Calculated properties

Q: What does r²SCAN give for ScNiCuSi2 (space group I-4m2)?
A: The Fermi-level DOS projected onto Sc 3d orbitals (per eV per Sc atom) is 0.55, the Fermi-level DOS projected onto Ni 3d orbitals (per eV per Ni atom) is 0.44, the Fermi-level DOS projected onto Cu 3d orbitals (per eV per Cu atom) is 0.12 and the Fermi-level DOS projected onto Si 3p orbitals (per eV per Si atom) is 0.24.

Q: What does r²SCAN give for LaRhAl3 (space group I4mm)?
A: The atomic volume is 20.2 A^3/atom.

Task: estimate the r²SCAN result for ordered Ta0.5Nb0.5Mo3 (space group Amm2).
Answer: ε_2 at 0.5 eV excluding the intraband (Drude) term 86, ε_2 at 0.75 eV excluding the intraband (Drude) term 34, ε_2 at 1 eV excluding the intraband (Drude) term 38, ε_2 at 1.25 eV excluding the intraband (Drude) term 39, ε_2 at 1.5 eV excluding the intraband (Drude) term 34 and ε_2 at 2 eV excluding the intraband (Drude) term 29

Task: estimate the r²SCAN result for Y3Au4Si4 (space group Immm).
Answer: C11 168 GPa, C12 63.8 GPa, C13 73.5 GPa, C22 222 GPa, C23 96.6 GPa and C33 232 GPa

Q: What does r²SCAN give for CuAs2 (space group P21/c)?
A: The formation energy per atom is -0.01 eV atom⁻¹.

Q: What does r²SCAN give for SrAg3Ge (space group P4/nmm)?
A: The G-modulus is 22.3 GPa, the Young's modulus of elasticity is 59.7 GPa, the Poisson's coefficient ν is 0.34, the theoretical density is 7.21 g/cm³, the incompressibility K is 61.3 GPa and the Ranganathan–Ostoja-Starzewski anisotropy index is 0.53.

Q: What does HSE06 give for Ag2CoI4 (space group I-42m)?
A: The magnitude of the largest Co magnetic moment within atomic spheres is 2.61 μB.

Q: What does r²SCAN give for Sc6Mn2In (space group Immm)?
A: The ⟨q_Bader⟩(Sc) is 1.13 e, the ⟨q_Bader⟩(Mn) is -2.19 e and the ⟨q_Bader⟩(In) is -2.43 e.

Task: estimate the r²SCAN result for TaRhAu2 (space group Pmma).
Answer: ε_2 at 0.5 eV excluding the intraband (Drude) term 54, ε_2 at 0.75 eV excluding the intraband (Drude) term 42, ε_2 at 1 eV excluding the intraband (Drude) term 37, ε_2 at 1.25 eV excluding the intraband (Drude) term 38, ε_2 at 1.5 eV excluding the intraband (Drude) term 30 and ε_2 at 2 eV excluding the intraband (Drude) term 21

Q: What does r²SCAN give for Cu5Au6Sb (space group P2/m)?
A: The 5p orbital population per Sb atom (occupied states) is 3.7 and the normalized first moment of the occupied Sb 5p projected density of states about E_F is -4.39 eV.

Task: estimate the r2SCAN shifted to the HSE06 gap result for BaCaAlF7 (space group P2/c).
Answer: refractive index n at 28° from [100] (λ = 589 nm) 1.47, refractive index at 589 nm for light polarized along b 1.47 and refractive index at 589 nm at 14° to the c axis 1.48

Task: estimate the r2SCAN+rVV10 result for NaSn2As2 (space group R-3m).
Answer: wavelength of the dip in reflectivity 460 nm and dip reflectance 40 %

Q: What does r²SCAN give for Cu3Al14S24 (space group Cm)?
A: The C11 is 155 GPa, the C12 is 62.5 GPa, the C13 is 48.9 GPa, the C22 is 159 GPa, the C23 is 55.5 GPa and the C33 is 162 GPa.

Q: What does r²SCAN give for La3Mg (space group C2/m)?
A: The real part of the dielectric function at 633 nm is -16 and the imaginary permittivity ε″ at 633 nm is 23.

Q: What does r²SCAN give for Y2Cu7Al3 (space group P2/m)?
A: The computed bandgap is 0.00 eV.

Task: estimate the r²SCAN result for V2CrGa (space group Ama2).
Answer: unsigned quadrupole coupling constant (QCC) of Ga 6.45 MHz and Ga NQR frequency ν_NQR (highest line) 3.63 MHz

Q: What does r²SCAN give for Mg5Zr4 (space group I4/mmm)?
A: The bulk modulus B is 61 GPa.

Task: estimate the r2SCAN+rVV10 result for C4H8Cl3MoO2 (space group P-1).
Answer: electron density-of-states effective mass 17 mₑ, N_c at 300 K 1.7e+21 cm⁻³, energy offset of the next same-spin conduction band 0.01 eV, hole DOS effective mass 24 mₑ, N_V (300 K) 3e+21 cm⁻³ and ΔE to next VB (same spin) 0.00 eV

Task: estimate the r²SCAN result for SrPbTeO6 (space group P-31c).
Answer: electron band mass 0.47 mₑ

Q: What does r²SCAN give for VRh3 (space group P63/mmc)?
A: The 450 nm reflectance is 74 %, the 550 nm reflectance is 73 %, the 633 nm reflectance is 73 % and the 650 nm reflectance is 72 %.

Task: estimate the r²SCAN result for Sc4C2BiP (space group P-6m2).
Answer: Fermi-level DOS projected onto Sc 3d orbitals (per eV per Sc atom) 0.10, Fermi-level DOS projected onto C 2p orbitals (per eV per C atom) 0.034, Fermi-level DOS projected onto Bi 6s orbitals (per eV per Bi atom) 0.017, Fermi-level DOS projected onto Bi 6p orbitals (per eV per Bi atom) 0.32 and Fermi-level DOS projected onto P 3p orbitals (per eV per P atom) 0.39

Q: What does r²SCAN give for Na3AuO2 (space group Ibam)?
A: The Au–O nearest-neighbor distance is 2.06 Å and the Na–O nearest-neighbor distance is 2.37 Å.

Task: estimate the r²SCAN result for EuAl3AmO7 (space group Cmm2).
Answer: Al–O nearest-neighbor distance 1.73 Å, Am–O nearest-neighbor distance 2.43 Å and Eu–O nearest-neighbor distance 2.48 Å

Q: What does r2SCAN+rVV10 give for SnSb (space group Cmcm)?
A: The ⟨q_Bader⟩(Sn) is 0.22 e and the ⟨q_Bader⟩(Sb) is -0.22 e.

Q: What does r2SCAN+rVV10 give for P2H4I3 (space group C2/c)?
A: The ⟨q_Bader⟩(P) is 1.18 e, the ⟨q_Bader⟩(H) is -0.49 e and the ⟨q_Bader⟩(I) is -0.13 e.

Task: estimate the r2SCAN+rVV10 result for La4YTe7 (space group Cm).
Answer: formation energy per atom -1.81 eV atom⁻¹

Q: What does r²SCAN give for Ba2Sr6Ni (space group Fm-3m)?
A: The Sr–Ni nearest-neighbor distance is 2.97 Å and the Ba–Sr nearest-neighbor distance is 4.36 Å.

Task: estimate the r²SCAN result for MgSnGe2O6 (space group C2/c).
Answer: electron density-of-states effective mass 1.8 mₑ, N_c at 300 K 5.9e+19 cm⁻³, energy separation to the next conduction band 0.82 eV, m_h* 2.5 mₑ, hole DOS effective mass 3.2 mₑ and N_V (300 K) 1.4e+20 cm⁻³

Task: estimate the r²SCAN result for Mg5Au4Zn2 (space group C2/m).
Answer: volume-specific absorption cross-section σ_abs/V of a small sphere in H₂O (400–700 nm) 12 μm²/μm³ and volume-specific absorption cross-section σ_abs/V of a small sphere in H₂O (700–1350 nm) 3.0 μm²/μm³

Q: What does r²SCAN give for Ti4WC5 (space group R-3m)?
A: The absorptive part ε_2 of the interband dielectric function averaged from 800 to 2500 nm is 38.

Task: estimate the r²SCAN result for Pd8AgZn2 (space group C2/m).
Answer: volume-specific absorption cross-section σ_abs/V of a small sphere in H₂O (400–700 nm) 19 μm²/μm³ and volume-specific absorption cross-section σ_abs/V of a small sphere in H₂O (700–1350 nm) 4.1 μm²/μm³

Task: estimate the HSE06 result for Sr3CoNbO7 (space group P1).
Answer: magnitude of the largest Co magnetic moment within atomic spheres 2.97 μB and magnitude of the largest O magnetic moment within atomic spheres 0.15 μB